Computed values

1. ordered InAs0.75P0.25 in P-43m: LAK calculated band gap Eg 0.49 eV